Simulation summary

low-density amorphous structure of InGaZnO4 at 5.24 grams per cubic centimetre, O atom (neighbours Zn at 1.99 Å (which has 4 O), Zn at 2.08 Å (4 O), In at 2.10 Å (5 O), In at 2.19 Å (6 O)), defect-free, melt-quenched sample 6 by LAK ΔSCF on r²SCAN geometries (remark: not checked against measurements; a learned potential made the glass) → ΔEB(O 1s) with respect to the pristine-film O average -0.10 eV